{"formula": "K2Al(SO4)F3", "sg": "Pbcn", "xc": "r2SCAN", "electron density-of-states effective mass [m₀]": 0.54, "conduction band effective density of states N_c at 300 K [cm^-3]": 1e+19, "spacing of the two lowest CBs [eV]": 1.10, "effective hole mass for density of states calculations [m₀]": 35, "N_V (300 K) [cm^-3]": 5.1e+21, "VB1–VB2 splitting [eV]": 0.00}
{"formula": "CaYAgS3", "sg": "C2/m", "xc": "r2SCAN", "EFG V_zz (Ag) [×10²¹ V/m²]": -6.99, "EFG asymmetry parameter η at the Ag site": 0.04, "EFG V_zz (Ca) [×10²¹ V/m²]": 1.08, "EFG asymmetry parameter η at the Ca site": 0.45, "size of the Ca NMR quadrupolar coupling C_Q [MHz]": 1.06, "Ca NQR frequency ν_NQR (highest line) [MHz]": 0.223}
{"formula": "TlFeCl5", "sg": "P-1", "xc": "r2SCAN+U+rVV10", "maximum spin moment within an atomic sphere [Bohr magnetons]": 3.88}
{"formula": "Rh5Zn", "sg": "C2/m", "xc": "r2SCAN", "closest Rh–Rh contact distance [Å]": 2.66, "d_NN(Rh–Zn) [Å]": 2.67}
{"formula": "AgCrF4", "sg": "Pmna", "xc": "r2SCAN+U", "Neel temperature [K]": 13, "molecular-field ordering temperature [K]": 25, "paramagnetic Curie temperature θ_p [K]": -23, "magnon bandwidth W [meV]": 4.6, "spin-wave velocity v_sw (maximum) [km/s]": 1.8, "velocity of the slowest spin waves [km/s]": 0.27}
{"formula": "La4GeTe2Se", "sg": "P2/m", "xc": "r2SCAN+rVV10", "imaginary part of the dielectric constant due to interband transitions at 0.5 eV": 17, "imaginary part of the dielectric constant due to interband transitions at 0.75 eV": 7.8, "imaginary part of the dielectric constant due to interband transitions at 1 eV": 3.6, "imaginary part of the dielectric constant due to interband transitions at 1.25 eV": 3.0, "imaginary part of the dielectric constant due to interband transitions at 1.5 eV": 5.3, "imaginary part of the dielectric constant due to interband transitions at 2 eV": 5.9}
{"formula": "Pr3Tl", "sg": "Pm-3m", "xc": "r2SCAN", "remark": "metallic, and in good metals electrons carry most of the heat", "bulk-to-shear modulus ratio": 1.79, "longitudinal wave velocity [km/s]": 2.96, "transverse speed of sound [km/s]": 1.68, "Debye-averaged speed of sound [km/s]": 1.86, "Debye temperature [K]": 175, "minimal lattice thermal conductivity (k_min) [W m-1 K-1]": 0.35}
{"formula": "ScNi4", "sg": "C2/m", "xc": "r2SCAN", "magnetization [T]": 0.21, "spin polarisation at the Fermi level [%]": -50}